Calculated properties

According to transition-state theory on rev-vdW-DF2//r2SCAN+rVV10 (no better than guessing on published processes), the initial uptake of HfCl4 with no inhibitor on Si0.5Ge0.5(100)-(2×1), with one H on each dimer atom versus amorphous SiO2 with 4.1 OH per nm² (p$_{precursor}$ = 10 Pa) (remark: this method missed its lab check on sticking probabilities; first steps on ideal surfaces, not a film's selectivity; one patch of a glass that a learned potential made; the limits are for a further step that takes 1 s or no time; the slab has a lower form; this approach missed its lab check on selectivity) has a lower limit of log10 of the uptake rate on H-terminated SiGe over that on SiO2 (150 °C) of -15.1, a lower limit of log10 of the uptake rate on H-terminated SiGe over that on SiO2 (250 °C) of -12.5, a lower limit of log10 of the uptake rate on H-terminated SiGe over that on SiO2 (350 °C) of -10.3, a upper limit of log10 of the uptake rate on H-terminated SiGe over that on SiO2 (150 °C) of -12.7, a upper limit of log10 of the uptake rate on H-terminated SiGe over that on SiO2 (250 °C) of -10.7 and a upper limit of log10 of the uptake rate on H-terminated SiGe over that on SiO2 (350 °C) of -8.9.
According to r2SCAN+rVV10, a free-standing (011) film of 7 cation layers cut from polar orthorhombic (Pca21) HfO2 (polar axis c, bare) (remark: not checked against measurements; it may have no barrier to the lower form; only metastable) has an effective coordination number in cation layer 7 (counted from the polarization's positive face) of 5.3.
At the HSE06 level, interstitial C in monoclinic ZrO2 (P21/c) (in its lowest form at each charge) (remark: not checked against measurements) shows a lowest principal value of the elastic dipole (positive if it expands the crystal) (charge +2, Fermi level at the valence band top) of 4.9 eV, a middle principal value of the elastic dipole (positive if it expands the crystal) (charge +2, Fermi level at the valence band top) of 9.0 eV and a highest principal value of the elastic dipole (positive if it expands the crystal) (charge +2, Fermi level at the valence band top) of 12.7 eV.
According to PBEsol ΔSCF on r2SCAN+rVV10 geometries, a B atom (bonded to 3 H, and to 2 Ru and Al of the surface) of intact adsorbed BH3 on bare RuAl(110) surface (coverage = 1.00/nm2) (remark: not checked against measurements; partly dissociated, with a bond stretched by over 18%) has a core-level B 1s binding-energy shift (relative to B bonded to 3 H in gaseous BH3, after adding the adsorbate-free surface's work function) of -4.28 eV.
According to r2SCAN+rVV10, polar orthorhombic (Pca21) Hf$_{0.5}$Zr$_{0.5}$O$_{2}$ with La on 3.12% of the cation sites and F on 1.56% of the anion sites (zero external stress, one Zr$_{16}$Hf$_{15}$LaO$_{63}$F SQS supercell, one domain, index 1 for the long axis and 3 for the polar axis, pointing along P relative to fluorite) has a clamped-ion piezoelectric constant e33 of 0.62 C/m², an internal-strain part of the piezoelectric constant e33 of -2.22 C/m² and a clamped-ion elastic constant C33 of 429 GPa.
At the LAK on r2SCAN geometries level, an O atom (bonded to 2 In and 2 Zn; 2.69 Å from the defect) at interstitial H (charge +1; as a hydroxyl; nearest metals Zn at 2.5 Å, Zn at 2.5 Å, In at 2.8 Å, In at 2.9 Å and In at 3.1 Å) in a-In-Zn-O (cation ratio In:Zn = 1:1) (remark: such values missed their lab check; a learned potential made the glass) shows a quadrupole coupling C_Q of ¹⁷O of 3.37 MHz.
According to r²SCAN, interstitial H segregated to the RuAl(110)/3C-SiC(111) interface with Si termination of the SiC (one impurity atom per 1.64 nm², near-coincidence match of 13:20 surface cells, in-plane rotation 16.1°, misfit accommodated by straining SiC 0.8% and -1.3%) (remark: not checked against measurements; an idealized interface, with no sites tried inside the SiC) has a free-surface segregation energy from an interstitial site in bulk RuAl (negative if bound) (solute on the RuAl fracture surface) of -1.11 eV.
According to BEEF-vdW on rescaled rev-vdW-DF2 geometries, substitutional Zn at a site 0.7 Å below the Ru(10-10) surface (remark: the same calculation in rev-vdW-DF2 missed its lab check on pure metals) has a substitution energy (Zn taken from solid Zn, Ru returned to solid Ru) of -0.51 eV and a segregation energy (from the like site 4.6 Å deep, negative if this site is favored) of -0.95 eV.
At the r²SCAN level, an O atom (bonded to 2 Ga and 1 Zn; 3.64 Å from the defect) at interstitial H (charge +1; as a hydroxyl; nearest metals Ga at 2.4 Å, Zn at 2.5 Å, Zn at 2.8 Å, Zn at 2.9 Å and Zn at 2.9 Å) in amorphous InGaZnO_x (In/Ga/Zn molar ratio 1/3/2) (remark: not checked against measurements; a learned potential made the glass; without the cell's charged background, about 0.2 eV higher per unit of positive charge; with the core hole its sign may differ) shows an initial-state O 1s binding-energy shift (relative to its element's mean in the defect-free film) of 0.11 eV and an initial-state O 1s binding-energy shift (relative to the same atom without the defect) of 0.09 eV.
At the r2SCAN-D4/SMD//B3LYP-D4 level, the aqueous cleavage of the Si-O bond of Si(OH)2-O in the ring Si(OH)2O(SiH2O) (a cluster model of strained SiO2) by water (helped by H3PO4) (3 added explicit waters, c(etchant) = 1 mol/L, along the associative path) (remark: this method missed its lab check) shows a Gibbs energy barrier at 25 °C (largest rise from the reactants or any minimum reached first) of 32.5 kJ/mol and a log10 of the Eyring rate per bond in s⁻¹ (25 °C, 1 mol/L of etchant) of 7.1.
At the r2SCAN-D4//ωB97X-D3(BJ) level, the gas-phase ion-pair formation e⁻ + Si(OMe)2(OtBu) → Si(OMe)(OtBu)⁺ + OCH3⁻ + e⁻ (remark: not checked against measurements) shows a thermochemical threshold energy at 0 K of 9.43 eV.
At the transition-state theory on r2SCAN+rVV10 level, the reaction Si-O + HCl → Si-Cl + H-O of one molecule with one Si-O bond in amorphous SiO$_{2}$ network (breaking one 1.63 Å bond, chosen for its low saddle-point energy, between an attacked Si with 4 O ligands and a leaving O linking 2 Si at an angle of 122°) (remark: not checked against measurements; a learned potential made the glass; the highest of 2 saddles; rough, as the saddle's unstable mode wasn't resolved; no tunnelling or back reaction) shows a log10 of the prefactor in s⁻¹ (including the zero-point term, 900 °C) of 11.1.